indium phosphide, Se-for-P substitution, [defect] = 1×10²⁰ cm⁻³, q = +1, ignoring scattering from mobile carriers; PBEsol (partly with r2SCAN force constants) + T-matrix and Boltzmann transport (remark: the same calculation in r2SCAN missed its lab check on dopants that give free carriers); LTC at 300 K with the defect modelled solely by its mass difference ΔM: 38.0 W/mK
C (Fd-3m), under a constant hydrostatic pressure of 4 GPa, in tension along [100], other stresses relaxed, stress and strain counted from the hydrostatic state; DFT (r2SCAN); true tensile stress at 15% strain: 140.4 GPa; true tensile stress at 17.5% strain: 157.5 GPa; true tensile stress at 20% strain: 172.2 GPa; true tensile stress at 22.5% strain: 185.2 GPa; true tensile stress at 25% strain: 196.3 GPa; true tensile stress at 27.5% strain: 205.3 GPa
amorphous SiO2 with 4.1 OH per nm², carrying the product of O-H* + Mo(cht)(CO)3 → O-Mo(CO)3(cht·H)*, H2 adsorbed, 1.45 nm² supercell; r2SCAN+rVV10 (remark: not checked against measurements; one patch of a glass that a learned potential made; the slab has a lower form); adsorption energy of the intact molecule, negative when bound: -0.15 eV
amorphous InGaZnO4 generated with a cooling rate of 270 K/ps, In atom (neighbours O at 2.09, 2.11, 2.13, 2.15 and 2.25 Å; nearest metal Ga at 2.97 Å; 2.03 Å from the defect) at an O vacancy (charge +1; the missing O was bonded to 2 In and 1 Ga; nearest metals Ga at 1.8 Å, In at 2.0 Å, In at 2.5 Å, Ga at 3.5 Å and In at 3.5 Å); DFT (r2SCAN) (remark: a learned potential made the glass; this form is never the stable one in HSE06); N_s↑ − N_s↓ in the atom's PAW sphere: 0.013 electrons; p-projected spin density integrated over the atomic PAW sphere: 0.017 electrons; d component of the site-projected spin magnetisation (PAW sphere): 0.007 electrons
Al+Nb co-substituted HfO2 with the tetragonal P42/nmc structure (cation-site fractions: 3.12% Al, 3.12% Nb), no applied stress, one SQS realization with cell contents Hf30AlNbO64; DFT-LDA (remark: not checked against measurements); computed energy band gap (counting any defect levels): 3.32 eV
Ge (Fd-3m), interstitial Au at the coherent twin boundary on (111), charge +1; r2SCAN (VASP); Q_Bader(Au), lowest-energy fault site: -0.4 e; d_min(Au–Ge) at the minimum-energy site in the fault: 2.533 Å; Bader charge of Au far from the fault: -0.4 e; minimum Au–Ge distance far from the fault plane: 2.547 Å
hexagonal La2O3 (P-3m1), interstitial Ar; DFT (r2SCAN) (remark: the guest may have taken a host atom's site); Bader charge on Ar for defect charge state q = +2: -0.05 e
aluminum (Fm-3m, cubic), relaxed [100] tensile loading at a fixed hydrostatic pressure of 8 GPa, with the pressurized crystal as the stress and strain reference; DFT (r2SCAN) (remark: past the first instability in r2SCAN); length of the most stretched Al–Al bond at 17.5% tensile strain: 2.958 Å; length of the most stretched Al–Al bond at 20% tensile strain: 2.992 Å; length of the most stretched Al–Al bond at 22.5% tensile strain: 3.028 Å; length of the most stretched Al–Al bond at 25% tensile strain: 3.064 Å; length of the most stretched Al–Al bond at 27.5% tensile strain: 3.100 Å; length of the most stretched Al–Al bond at 30% tensile strain: 3.137 Å
amorphous Al2O3 with 7.2×10¹⁴ OH/cm², reaction O-H* + MoCp2H2 → O-MoH2(C5H5)* + CpH (MoCp2H2 = bis(cyclopentadienyl)dihydridomolybdenum) at a full inhibitor layer of (dimethylamino)trimethylsilane (bound by SiMe3(NMe2) + H* → SiC3H9* + C2H7N; 2.7 per nm²), 1.11 nm² supercell, gas pressure 10 Pa; transition-state theory on rev-vdW-DF2//r2SCAN+rVV10 (remark: not checked against measurements; from a constrained structure, not a true saddle; one patch of a glass that a learned potential made; the slab has a lower form; with estimated vibrations); decadic logarithm of the rate coefficient in s⁻¹ for reaction out of the adsorbed state at 250 °C: -30.1
clean Si(100) (p(2×2), buckled dimers), one impact of a neutral 75 eV Ar atom, at normal incidence, aiming point 0.1 Å from the highest Si atom, line of incidence 0.10 Å from surface Si and 1.82 Å from Si at a depth of 1.4 Å, substrate at 0 K, when the force on the projectile peaks; r2SCAN molecular dynamics (remark: one trajectory, not a mean); F_net on the projectile: 123.4 eV/Å; r_NN(projectile–Si): 1.25 Å; projectile depth below the topmost host atom (negative if above): -0.96 Å; projectile KE: 21.25 eV
gaseous CuF(NH2), name: amidofluorocopper; PBE0-D3(BJ)//ωB97X-D3(BJ) (remark: not checked against measurements; the double hybrid and the other functionals disagree); vertical electron affinity: 2.02 eV; EA_ad: 2.17 eV; vertical detachment energy of the anion: 2.62 eV
am-Ga2O3, O atom (bonded to 3 Ga; 3.83 Å from the defect) at an O vacancy holding one H (charge +1; as H on metal; the missing O was bonded to 3 Ga; nearest metals Ga at 1.7 Å, Ga at 2.0 Å, Ga at 2.0 Å, Ga at 2.9 Å and Ga at 3.1 Å); DFT (r2SCAN) (remark: not checked against measurements; a learned potential made the glass; without the cell's charged background, about 0.2 eV higher per unit of positive charge; with the core hole its sign may differ); initial-state oxygen 1s core-electron binding energy minus its mean value in the film without defects: -0.45 eV; defect-induced initial-state shift in the O 1s binding energy of the same atom: -0.01 eV
HBr on chlorinated rutile TiO2(110) (2.6 terminal Cl and 2.6 bridging Cl per nm²), coverage 0.87 per nm², reacted: split into Br (on Ti) and H (on O), 1 Br-H bond opened; rev-vdW-DF2//r2SCAN+rVV10 (remark: not checked against measurements; depends on the slab's thickness; other products may be lower); ΔE_ads, reactive, from the gas phase (exothermic < 0): -0.98 eV
a-SiC:H (42 at.% H, Si40C44H60), reaction Si-CH3 + NH3 → Si-NH2 + CH4 of one molecule with one Si-CH3 bond, single typical site, bond length 1.89 Å, first shell of target Si: 4 C, of leaving C: 3 H and 1 Si, angles to the bond at C: 111°, 111°, 112°; r2SCAN+rVV10 (remark: barely checked against measurements; the glass is a bond-switching model; probably about 0.2 eV too low, to judge by coupled cluster on molecules); transition-state energy relative to the gas-phase molecule and pristine glass: 2.86 eV; reaction barrier measured from the molecule's most stable state beside the bond: 2.44 eV
tetragonal MoSi2(112) slab with one atom of its terminating Si plane replaced by Ni, optimized geometry has Ni off its nominal site; rev-vdW-DF2 (remark: this method missed its lab check on pure metals); substitutional formation energy referenced to ferromagnetic solid Ni and to solid Si: 0.77 eV; segregation energy relative to the equivalent site 4.4 Å below the surface (negative if this site is favored): -0.94 eV
isolated Mo adatom on Cu(100) whose top layer contains Ta at a fraction of 1/4; r2SCAN+rVV10 (remark: this method missed its lab check on metal adatoms; a lower site may have been missed; the added element's arrangement is assumed; one such structure, met by chance); atomic adsorption energy with respect to the isolated atom, once incorporated into or reconstructing the surface: -5.742 eV
gaseous CF3CO, name: trifluoroacetyl radical; ωB97M-V without VV10//ωB97X-D3(BJ); dipole moment μ: 0.38 D
the gas-phase reaction SiF3CH3 → CH3F + SiF2; optB88-vdW//PBE0-D3(BJ) (remark: the same calculation in ωB97M-V missed its lab check on main-group barriers); enthalpy of activation at 298 K for a single step: 450.5 kJ mol⁻¹
CuCl(110) surface, ligand transfer Cl* + H(Me2amd) → Me2amd* + HCl (Me2amd = N,N'-dimethylacetamidinate), which hands Me2amd to a top Cu atom (originally bonded to 3 Cl), 1.60 nm² surface cell; transition-state theory on HSE06-D3(BJ)//r2SCAN+rVV10 (remark: r2SCAN+rVV10 missed its lab check on barriers; a higher saddle may lie on the way; the products lie above the transition state; the whole slab distorted, so it may not be the real surface); log10 of the surface reaction rate constant in s⁻¹ at 150 °C, from the adsorbed state: -8.4; log10 of the surface reaction rate constant in s⁻¹ at 250 °C, from the adsorbed state: -4.5; log10 of the surface reaction rate constant in s⁻¹ at 350 °C, from the adsorbed state: -1.8
peroxide O-O dimer (self-trapped holes, defect charge +2) in amorphous Ga-Zn-O (1:2 Ga:Zn), within a few Å of an O site at the valence band maximum, originally coordinated to three Zn atoms at 1.86, 1.87 and 1.87 Å, Fermi level at the CBM, referenced to the defect-free film; hybrid DFT (HSE06) (remark: a learned potential made the glass; not checked against measurements, and a related check on crystals missed; one site in one model); E^f (q = +2): 4.90 eV
gas-phase DEA reaction TaBr2 + e⁻ → TaBr + Br⁻; ωB97M-V//ωB97X-D3(BJ) (remark: not checked against measurements; includes a large, rough spin-orbit shift; a ground state's spin is unsure); thermochemical onset at 0 K: 0.97 eV
hydroxylated monoclinic ZrO2(-111), with 4.5 bridging OH per nm², reaction O-H* + Si(nPr)(OMe)3 → O-Si(nPr)(OMe)2* + MeOH (Si(nPr)(OMe)3 = trimethoxy(propyl)silane), 1.33 nm² cell, gas at 10 Pa; transition-state theory on ωB97M-V//r2SCAN+rVV10 (remark: r2SCAN+rVV10 missed its lab check on sticking probabilities; includes a rearrangement of the surface); log₁₀ of the net reaction rate per surface site (s⁻¹) at 150 °C, side reactions ignored: 4.3; log₁₀ of the net reaction rate per surface site (s⁻¹) at 250 °C, side reactions ignored: 4.3; log₁₀ of the net reaction rate per surface site (s⁻¹) at 350 °C, side reactions ignored: 4.2; log₁₀ of the net reaction rate per surface site (s⁻¹) at 450 °C, side reactions ignored: 4.2
phosphosilicate glass with one P to eight Si (modelled as Si32P4O74), reaction Si-O + H2O → Si-OH + H-O of one molecule with one Si-O bond, at one 1.65 Å bond picked for a low product, with the attacked Si bonded to 4 O, and the leaving O to 1 P and 1 Si at an angle of 130° to the bond, at the transition state; r2SCAN+rVV10 (remark: the glass is a bond-switching model); Si–O distance for the scissile bond (attacked to departing atom): 2.37 Å; distance between the attacked Si and the O of the molecule: 1.70 Å; distance of the transferred hydrogen atom from the molecule's oxygen atom: 0.99 Å; internuclear distance r from the migrating H to the leaving-group O: 1.69 Å
SiCH3/CoSi2(110) with mixed Co/Si termination; rev-vdW-DF2; total net Bader charge summed over the adsorbate atoms: 0.21 e; Δφ on adsorption at 1.21 nm² per adsorbate: -0.41 eV; upper end of the adsorbate's harmonic vibrational spectrum: 3026 cm^-1